Computed values

binary-encounter-Bethe (BEB) theory on G0W0 levels//ωB97X-D3(BJ) run on gaseous ZrCp(NMe2)3, name: (cyclopentadienyl)tris(dimethylamido)zirconium (remark: not checked against measurements) finished: 50 eV total electron ionisation (EI) cross-section = 42.6 Å², 70 eV total electron ionisation (EI) cross-section = 44.6 Å², 100 eV total electron ionisation (EI) cross-section = 43.1 Å², 200 eV total electron ionisation (EI) cross-section = 33.8 Å², 500 eV total electron ionisation (EI) cross-section = 19.7 Å², 1000 eV total electron ionisation (EI) cross-section = 11.9 Å²
DFT (PBEsol) run on Co-doped layered hexagonal ZnO (16.7% of cation sites, layers held flat), unstressed, disorder represented by a single Zn40Co8O48 quasirandom cell (remark: not checked against measurements; a structure has almost no gap, so the k-mesh may be too coarse) finished: E − E_wz = 126.0 meV per formula unit
PBEsol on HSE06 geometries run on GaN, Rh(Ga) defect, charge 0, spin 1, about C3v symmetry, nucleus: Ga with 4 N at 1.94 to 1.96 Å, 3.22 Å from the atom with the most spin, mean of 3 alike (remark: the sign means little, as η is near 1) finished: nuclear quadrupole coupling constant (NQCC) of gallium-69 = 6.39 MHz
r2SCAN meta-GGA run on rutile O2Ti, Mg(Ti)-Al(Ti) complex, charge -3, atom: Al with 6 O at 1.87 to 1.95 Å, part of the defect finished: QTAIM atomic charge of Al in the ground state = 2.52 e
DFT (PBEsol) run on Hf0.5Zr0.5O2 (polar orthorhombic Pca2₁) doped with Ba on 3.12% of the cation sublattice and charge-balanced by vacancies on 1.56% of O sites, (111) thin film, in-plane biaxial strain +3%, one Zr16Hf15BaO63 quasirandom supercell, homogeneous ferroelectric switching along the polar/spacer layer-exchange path (remark: not checked against measurements) finished: switching barrier E_b = 53.2 meV per formula unit, total energy change on polarization reversal with the dopant configuration frozen = 10.6 meV per formula unit, P_s = ΔP/2 along the c axis = 41.4 μC/cm2
r2SCAN meta-GGA run on amorphous Ga-Zn oxide (Ga:Zn = 5:1), O atom (bonded to 2 Ga and 1 Zn; 3.24 Å from the defect) at interstitial H (charge -1; as a hydroxyl; nearest metals Ga at 2.4 Å, Zn at 2.5 Å, Zn at 2.5 Å, Ga at 2.6 Å and Ga at 2.7 Å) (remark: not checked against measurements; a learned potential made the glass; metals trap two of the electrons; includes a lasting rearrangement of the glass; without the cell's charged background, about 0.2 eV higher per unit of positive charge; with the core hole its sign may differ) finished: O 1s XPS binding energy shift (initial-state approximation) referenced to the mean of all O sites in the defect-free film = -0.26 eV, defect-induced initial-state shift in the O 1s binding energy of the same atom = 0.20 eV
r2SCAN molecular dynamics run on monoclinic ZrO2(001), bare and reconstructed, recoil ejection of O from the surface, single trajectory, topmost O bonded to 2 Zr atoms of the slab and given 10.22 eV of kinetic energy along the outward normal, 1.07 nm² supercell, T = 0 K finished: ΔE_pot at 67.15 fs = 9.25 eV, ΔE_pot at 84.96 fs = 9.36 eV
harmonic transition-state theory on optB88-vdW//rev-vdW-DF2 run on CH2NH* → CHNH* + H* on Al/Cu-terminated θ-CuAl2(101) (remark: the same calculation in rev-vdW-DF2 missed its lab check on barriers) finished: log10(k_f/s⁻¹) at 200 °C = 2.2, log10(k_f/s⁻¹) at 300 °C = 4.2, log10(k_f/s⁻¹) at 400 °C = 5.7, log10 of the reverse reaction rate per site in s⁻¹ at unit coverages and 300 °C = 6.8, log10 γ at 300 °C, γ = reaction probability per gas-surface collision = -0.1
r2SCAN meta-GGA run on amorphous ternary oxide containing indium and gallium in a mole ratio of 1 to 5, O atom (bonded to 3 Ga; 2.73 Å from the defect) at an O vacancy (charge +2; the missing O was bonded to 3 Ga; nearest metals Ga at 1.8 Å, Ga at 2.3 Å, Ga at 2.4 Å, Ga at 2.5 Å and In at 3.5 Å) (remark: not checked against measurements; a learned potential made the glass; without the cell's charged background, about 0.2 eV higher per unit of positive charge; with the core hole its sign may differ) finished: O 1s XPS binding energy shift (initial-state approximation) referenced to the mean of all O sites in the defect-free film = 0.58 eV, defect-induced initial-state shift in the O 1s binding energy of the same atom = 0.34 eV
harmonic transition-state theory on RPBE//rev-vdW-DF2 run on Ti(CH3CH(CH3)O)4* → Ti(CH3CH(CH3)O)3* + CH3CH(CH3)O* over Si-terminated C54 TiSi2(111) at 4.4 preadsorbed I per nm², surface cell area 1.82 nm² (remark: the surface itself rearranges; the layer rearranges into a higher form than its reference, and a lower one may exist; only an estimate, as no saddle converged; may be too fast, as any rise to the separated fragments isn't counted; the reactant is unbound in this method, so this means little) finished: log10(k_f/s⁻¹) at 200 °C = -24.0, log10(k_f/s⁻¹) at 300 °C = -18.2, log10(k_f/s⁻¹) at 400 °C = -14.2
optB88-vdW//rev-vdW-DF2 run on reaction Sc(cyclo[CCHCHCHCH])Cp2* → ScCp2* + cyclo[CCHCHCHCH]* on Sc/Si-terminated ScSi(010) (axes c < a < b) (remark: the same calculation in rev-vdW-DF2 missed its lab check; an adsorbate's ring lies on the surface, and has nearly left its metal; the saddle has no imaginary mode on a rigid slab; the barrier may be too low, as DFT didn't follow the whole path) finished: forward barrier E_a,fwd, referenced to the adsorbed reactant = 0.91 eV
r2SCAN meta-GGA run on CW [#187], vacancy-assisted Bi migration, substitutional on the W site, paired with V_W finished: QTAIM charge of Bi in the ground-state configuration = 1.01 e, Bi magnetic moment in the lowest-energy configuration = 0 μ_B, defect-induced volume change upon relaxation, lowest-energy state = 7.1 Å^3, nearest bismuth-carbon separation in the lowest-energy state = 2.39 Å, nearest bismuth-tungsten separation in the lowest-energy state = 2.96 Å
r2SCAN+rVV10 run on rhombohedral Bi2Te3 [R-3m], interstitial Mn finished: net atomic charge of Mn from Bader analysis, defect charge state +2 = 0.99 e
LAK on r2SCAN geometries run on amorphous In-Zn oxide (In:Zn = 2:1), O atom (bonded to 3 In and 1 Zn; 4.00 Å from the defect) at two interstitial H from a split H2 (charge 0; as one H on metal and a hydroxyl; the metals nearest to either H are Zn at 1.7 Å, In at 2.1 Å, In at 2.6 Å, In at 2.8 Å and In at 2.9 Å) (remark: such values missed their lab check; a learned potential made the glass) finished: ¹⁷O NMR quadrupolar coupling parameter C_Q = 2.64 MHz
r2SCAN with HSE06 band edges run on AlInP2 [#115], Ag(Al) defect (remark: a charge may not be stable) finished: highest stable charge state = 1 e
r2SCAN meta-GGA run on CNb [#225], vacancy-assisted Ge migration, substitutional on the C site, paired with V_C finished: Q_B(Ge, TS) from Bader charge analysis = -0.70 e, m_Ge at the TS = 0 μ_B, relaxation volume at the saddle point = 16.3 Å^3, closest Ge-Nb contact in the saddle-point configuration = 2.23 Å, closest Ge-C contact in the saddle-point configuration = 2.59 Å
a collision-limit estimate on CCSD(T)//PBE0-D3(BJ) run on the gas-phase reaction [AlMe2(OMe)]2 → 2 AlMe2(OMe) (remark: not checked against measurements) finished: log₁₀ of the upper-bound high-pressure-limit rate coefficient in s⁻¹ at 200 °C = -6.5, log₁₀ of the upper-bound high-pressure-limit rate coefficient in s⁻¹ at 300 °C = -1.8, log₁₀ of the upper-bound high-pressure-limit rate coefficient in s⁻¹ at 400 °C = 1.5
rev-vdW-DF2 run on a bilayer of GaSe-type In2SeTe (Se-In-In-Te from the bottom) in AbbA BaaB stacking, sites lettered from the bottom, anions in capitals (remark: not checked against measurements) finished: electrostatic potential step Δφ across the slab (vacuum above minus below) = 511.7 mV, interlayer shear mode (SM) frequency for rigid layers = 11.0 cm⁻¹, LB mode frequency (rigid-layer approximation) = 22.2 cm⁻¹
HISS run on InGaZnO4 [P2/m], N on O's site next to Sn on In's site, with its cations ordered, on the In site with 6 O neighbours at a mean 2.19 Å and the O site with 1 Ga + 3 In neighbours at a mean 2.15 Å, net spin 1 μB at charge +1 and 0 μB at charge 0 (remark: the pair isn't bound at some charges; such barriers missed their lab check, and real ones can be far lower) finished: electron capture barrier E_b (classical, CCD, initial charge state q = +1) = 0.27 eV, ΔE_b for e⁻ capture (Marcus), initial charge state +1 = 0.31 eV, classical activation energy for hole capture at charge 0, from the CC diagram = 0.04 eV, E_b (Marcus), hole capture, q = 0 = 0.02 eV
r2SCAN+rVV10 run on clean Si-Co-Si trilayer-terminated CoSi2(111), surface Si atom (bonded to 3 Co and 3 Si, and to C of the adsorbate; level with the adsorbate-free surface's top heavy atom) beside reacted AlMeCl2 (split into AlCl2 (on Co) and CH3 (on Si)), surface concentration Γ = 0.91 nm⁻² (remark: other products may be lower) finished: shortest Si–Co bond = 2.32 Å, distance from Si to its farthest bonded Co neighbor = 2.33 Å, shortest Si–Si bond length = 2.58 Å, upper end of the Si–Si bond-length range = 2.60 Å, d(Si–C_ads) = 1.89 Å
DD-r2SCAN run on CaF2 [Fm-3m], vacancy of F next to a vacancy of F, in its lowest form at each charge (remark: not checked against measurements) finished: transition level ε(0/-1) measured from the VBM = 11.11 eV, rate of change with pressure of E_T − E_V for the (0/-1) level = 40 meV/GPa, pressure derivative of the (0/-1) level depth below the conduction-band minimum = 31 meV/GPa
binary-encounter-Bethe (BEB) theory on G0W0 levels//ωB97X-D3(BJ) run on gaseous W(CO)4(N2), name: tetracarbonyl(dinitrogen)tungsten (remark: not checked against measurements) finished: 8 eV total electron ionisation (EI) cross-section = 0.0215 Å², 10 eV total electron ionisation (EI) cross-section = 1.12 Å², 12 eV total electron ionisation (EI) cross-section = 2.19 Å², 15 eV total electron ionisation (EI) cross-section = 3.58 Å², 20 eV total electron ionisation (EI) cross-section = 7.49 Å², 30 eV total electron ionisation (EI) cross-section = 13.9 Å²
DD-PBE0 on HSE06 geometries run on MgO [Fm-3m], Na on Mg's site next to interstitial H, charge -1, spin 1/2, about C3v symmetry, nucleus: O with 1 H at 1.95 Å, 5 Mg at 1.98 to 2.17 Å and 1 Na at 2.30 Å, 1.95 Å from the atom with the most spin, mean of 3 alike (remark: this charge is never the stable one) finished: ¹⁷O isotropic hyperfine coupling constant = -82.9 MHz, ¹⁷O anisotropic HFCC A_aniso (A∥ = A_iso + 2A_aniso) = -18.1 MHz, ¹⁷O quadrupole coupling constant = 1.26 MHz, N↑ − N↓ in the atom's Voronoi cell = 0.106 electrons
DD-PBE0 on HSE06 geometries run on beta-CSi, Cu(Si) defect, 3C phase, S = 1/2 center with net charge -2 e, local symmetry close to C1 finished: spin population summed over all C atoms = 0.54 electrons, spin population summed over all Cu atoms = 0.40 electrons, spin population summed over all Si atoms = 0.05 electrons